In₂Ga₇ (P3̄1m) was studied in vdW-DF-cx (remark: doubtful), where its electronic density of states near the Fermi level (within about 0.2 eV) equals 0.328 states/eV per atom.
Within r2SCAN, β-Ta₂N (ε_[11̄00] = +1.2%, uniaxial) is found to have an electronic density of states near the Fermi level (within about 0.2 eV) of 0.330 states/eV per atom, a strain energy Es of 2.052 meV atom⁻¹ and a uniaxial normal stress (compression negative) of 4.426 GPa.
VPd₂Au (R3̄m) was studied in HSE06, where its electronic density of states near the Fermi level (within about 0.2 eV) equals 0.678 states/eV per atom, its Fermi velocity averaged over the Fermi surface equals 5.430 10⁵ m/s and its relative total energy (P4/mmm phase taken as zero) equals 54.24 meV atom⁻¹.
Ni3Si (Pm-3m) (+1.2% shear strain between [110] and [001]) was studied in LDA, where its electronic density of states near the Fermi level (within about 0.2 eV) equals 0.521 states/eV per atom, its Fermi velocity averaged over the Fermi surface equals 1.548 10⁵ m/s, its strain energy Es equals 0.699 meV atom⁻¹ and its shear stress σs equals 1.849 GPa.
AgPtAu6 (I4/mmm) (+2.25% biaxial strain in the (110) plane, other dimensions held) was studied in PBEsol (remark: doubtful), where its electronic density of states near the Fermi level (within about 0.2 eV) equals 0.318 states/eV per atom and its strain energy Es equals 17.94 meV atom⁻¹.
Nb₇Mo (P4/mmm) (under biaxial strain of +0.75% in the (110) plane) was studied in HSE06, where its electronic density of states near the Fermi level (within about 0.2 eV) equals 1.001 states/eV per atom, its strain energy Es equals 1.186 meV atom⁻¹ and its avg. in-plane stress (+ = tension) equals 1.438 GPa.
Within WC, TiCo₇ (P6̄m2) (under biaxial strain of +1.5% in the (0001) plane) (remark: doubtful) is found to have an electronic density of states near the Fermi level (within about 0.2 eV) of 1.079 states/eV per atom, a spin polarisation near the Fermi level of -58.29 % and a highest spin magnetic moment among all atomic sites of 1.504 μB.
Within r2SCAN, LaPd₄Al₃ (C2/m) is found to have an electronic density of states near the Fermi level (within about 0.2 eV) of 0.453 states/eV per atom.
ScTiP₂ (P4/mmm) was studied in TPSS, where its electronic density of states near the Fermi level (within about 0.2 eV) equals 0.479 states/eV per atom and its Fermi velocity averaged over the Fermi surface equals 4.850 10⁵ m/s.
Within LDA, Sc₂CoGaGe (C2/m) is found to have an electronic density of states near the Fermi level (within about 0.2 eV) of 0.698 states/eV per atom.
AuGe₄ (Ccce) (ε_biax = +2.4% in the (010) plane, all other strains zero) was studied in PBEsol, where its electronic density of states near the Fermi level (within about 0.2 eV) equals 0.406 states/eV per atom, its strain energy Es equals 11.80 meV atom⁻¹ and its avg. in-plane stress (+ = tension) equals 3.902 GPa.
Ti4VIn3 (I4/mmm) was studied in r2SCAN, where its electronic density of states near the Fermi level (within about 0.2 eV) equals 0.560 states/eV per atom, its Voigt–Reuss–Hill shear modulus equals 42.41 GPa, its polycrystalline Young's modulus (Hill) equals 113.6 GPa, its c11 equals 207.2 GPa, its c12 equals 40.88 GPa and its c13 equals 107.9 GPa.
Nb3Co2RuSi3 (P3m1) was studied in LAK, where its electronic density of states near the Fermi level (within about 0.2 eV) equals 0.620 states/eV per atom.
Zr₃Co₂Cu (P4/mmm) (under biaxial strain of +1% in the (001) plane) was studied in LDA, where its electronic density of states near the Fermi level (within about 0.2 eV) equals 0.945 states/eV per atom.
Within WC, RuCuAl₃ (I4mm) (strained +6.75% in shear between [110] and [001]) is found to have an electronic density of states near the Fermi level (within about 0.2 eV) of 0.279 states/eV per atom and a strain energy Es of 20.02 meV atom⁻¹.
La₂PO₂ (I4/mmm) was studied in v2-sregTM, where its electronic density of states near the Fermi level (within about 0.2 eV) equals 0.262 states/eV per atom.
V₂AlB₂ (Cmmm) (lattice fixed to that of Mn₂AlB₂) was studied in LDA, where its electronic density of states near the Fermi level (within about 0.2 eV) equals 0.917 states/eV per atom, its spin polarisation near the Fermi level equals -0.03 % and its highest spin magnetic moment among all atomic sites equals 0.091 μB.
LuCoGa5 (P4/mmm) was studied in HSE06, where its electronic density of states near the Fermi level (within about 0.2 eV) equals 0.206 states/eV per atom.
Cu₄AgSn (C2) was studied in LDA, where its electronic density of states near the Fermi level (within about 0.2 eV) equals 0.283 states/eV per atom.
MnCo₂Zn₃ (Cmmm) (under biaxial strain of +0.5% in the (001) plane) was studied in PBEsol, where its electronic density of states near the Fermi level (within about 0.2 eV) equals 0.873 states/eV per atom, its spin polarisation near the Fermi level equals -57.58 %, its highest spin magnetic moment among all atomic sites equals 2.916 μB, its strain energy Es equals 0.318 meV atom⁻¹ and its avg. in-plane stress (+ = tension) equals 0.752 GPa.
Within HSE06, V₃Al (P6₃/mmc) is found to have an electronic density of states near the Fermi level (within about 0.2 eV) of 0.656 states/eV per atom.
Within r2SCAN, LaYSbBi (R3m) is found to have an electronic density of states near the Fermi level (within about 0.2 eV) of 0.106 states/eV per atom.
Within r2SCAN-L, Nb₈Ti (I4/mmm) (under biaxial strain of -3.6% in the (100) plane) is found to have an electronic density of states near the Fermi level (within about 0.2 eV) of 1.527 states/eV per atom.
Within r2SCAN, Fe₄IrCd₅ (P4/mmm) is found to have an electronic density of states near the Fermi level (within about 0.2 eV) of 0.620 states/eV per atom, a spin polarisation near the Fermi level of -49.91 % and a highest spin magnetic moment among all atomic sites of 2.912 μB.